First-principles data

r²SCAN+rVV10 predicts that hexagonal H1 I1 Pb1 Se1 (P6<sub>3</sub>mc) has a volume of 30.8 Å³ per atom.